First-principles data

Li7Ni2As3 [P3m1] was studied in r2SCAN meta-GGA, where its modulus of rigidity (G) equals 47 GPa and its Young modulus equals 113 GPa.